r2SCAN gives monoclinic NaMn₃O₆ in C2/m, No. 12 (remark: doubtful: the run may have ended in a false, metastable or unconverged electronic or spin state) a maximum site-projected spin moment of 2.382 μB. r2SCAN predicts that B substituting for Ge (site 2 of 2) in Ag4CdGe2S7 in Cc (1 in 4) has a substitution energy of 0.84 eV. r2SCAN predicts that orthorhombic Cd₃Hg₂S₄Te in Imm2, No. 44 (remark: doubtful: the gap is so narrow that the bands may be inverted) has a hole conductivity effective mass (directional harmonic mean) of 0.155 mₑ. r2SCAN gives MgZn4CdHg4Se4Te6 in P1 a mean interatomic distance between magnesium and its 4 nearest neighbouring atoms of 2.727 angstrom. PBEsol gives tetragonal MnCo₈ in I4/mmm, No. 139 a net spin moment of 1.71 μB per atom. BEEF-vdW predicts that Vac_V[0] in rhombohedral V₃N₂ in R3̄c, No. 167 (periodic cell with 40 atoms) has a DOS within ~0.4 eV of EF of 0.636 states/eV per atom. TASK predicts that a 2D form of tetragonal phosphonium bromide in P4/nmm, No. 129 (2 layers thick) has a valence band maximum below the vacuum level of 7.39 eV. PBEsol gives the (101) tetragonal Rh₃Si surface in I4/mcm, No. 140 (slab thickness = 10.8 Å) an electron work function of 4.97 eV.